Calculated properties

Within PBEsol+D3(BJ), cubic Sn3SiC4 [No. 215] is found to have a highest zone-centre vibration of the computed cell of 710.2 cm⁻¹ and an energy of mixing from SnC and SiC in the F-43m structure of 59.57 meV/atom.
tetragonal tin(II) tungstate (SnWO4) [No. 109] was studied in PET-OMat-S (machine-learned potential), where its highest zone-centre vibration of the computed cell equals 732.8 cm⁻¹.
Within MACE-MPA-0 (machine-learned potential), monoclinic Ta2ScLaO8 [No. 8] is found to have a highest zone-centre vibration of the computed cell of 876.1 cm⁻¹.
tetragonal MgGeSi2N4 [No. 82] was studied in PET-OMat-S (machine-learned potential), where its highest zone-centre vibration of the computed cell equals 869.7 cm⁻¹.
Within PBE, tetragonal In2SbP [No. 115] is found to have a highest zone-centre vibration of the computed cell of 268.8 cm⁻¹ and an energy of mixing from InSb and InP in the F-43m structure of 51.02 meV/atom.
rhombohedral Pd4TeS7 [No. 146] was studied in PET-OMat-S (machine-learned potential), where its highest zone-centre vibration of the computed cell equals 422.6 cm⁻¹.
Within PBE, vacancy-ordered double perovskite Rb2SnBr6 [Fm-3m] is found to have a highest zone-centre vibration of the computed cell of 199.1 cm⁻¹.
Within SevenNet-0 (machine-learned potential), orthorhombic Bi2O2IBr [No. 31] is found to have a highest zone-centre vibration of the computed cell of 487.4 cm⁻¹.
Within GFN1-xTB (tight binding), 3R-tungsten(IV) selenide is found to have a highest zone-centre vibration of the computed cell of 309.4 cm⁻¹.
orthorhombic TiHf3O8 [No. 71] was studied in PBEsol, where its highest zone-centre vibration of the computed cell equals 804.1 cm⁻¹ and its energy of mixing from TiO2 and HfO2 in the P42/mnm structure equals 17.76 meV/atom.
cubic GaAl3P4 [No. 215] was studied in CHGNet 0.3.0 (machine-learned potential), where its highest zone-centre vibration of the computed cell equals 264.0 cm⁻¹ and its energy of mixing from GaP and AlP in the F-43m structure equals -4.096 meV/atom.
orthorhombic Ti4NbZrHf2Si8 [No. 25] was studied in PET-OMat-S (machine-learned potential), where its highest zone-centre vibration of the computed cell equals 376.3 cm⁻¹.
Within rSCAN, tetragonal LuLaN2 [No. 123] is found to have a highest zone-centre vibration of the computed cell of 429.2 cm⁻¹.
cubic Cd3ZnTe4 [No. 215] was studied in PW91, where its highest zone-centre vibration of the computed cell equals 176.8 cm⁻¹ and its energy of mixing from ZnTe and CdTe in the F-43m structure equals 5.487 meV/atom.
tetragonal SnHfLaNaO6 [No. 82] was studied in SevenNet-0 (machine-learned potential), where its highest zone-centre vibration of the computed cell equals 759.7 cm⁻¹.
tetragonal RbCsCl2 [No. 123] was studied in PBEsol, where its highest zone-centre vibration of the computed cell equals 137.0 cm⁻¹ and its energy of mixing from RbCl and CsCl in the Pm-3m structure equals 9.628 meV/atom.
cubic Au3AgMg4 [No. 229] was studied in PBE+D4 (remark: doubtful), where its highest zone-centre vibration of the computed cell equals 289.7 cm⁻¹.
Within MACE-MPA-0 (machine-learned potential), orthorhombic La3Li3Si4 [No. 38] is found to have a highest zone-centre vibration of the computed cell of 416.4 cm⁻¹.
Within PET-MAD-S 1.6+D3(BJ) (machine-learned potential), rhombohedral AlBP2 [No. 160] is found to have a highest zone-centre vibration of the computed cell of 716.4 cm⁻¹.
CaYScTe2Se2 [P2/m] was studied in PBEsol, where its highest zone-centre vibration of the computed cell equals 251.4 cm⁻¹, its energy of mixing from CaY2Te2Se2 and CaSc2Te2Se2 in the P2/m structure equals 6.947 meV/atom and its hole mass (harmonic mean over directions) equals 0.263 m_e.
Within r2SCAN, a sheet of Ga2TeS is found to have a highest zone-centre vibration of the computed cell of 310.9 cm⁻¹.
Within PBEsol, tetragonal lithium aluminum ditelluride (LiAlTe2) [No. 122] is found to have a highest zone-centre vibration of the computed cell of 336.0 cm⁻¹.
tetragonal In4AsP2Sb [No. 121] was studied in PBEsol, where its highest zone-centre vibration of the computed cell equals 298.3 cm⁻¹ and its energy of mixing from In4P3Sb and In4As3Sb in the I-42m structure equals 7.513 meV/atom.
Within PBE, cubic cadmium monosulfide [No. 216] is found to have a highest zone-centre vibration of the computed cell of 272.4 cm⁻¹.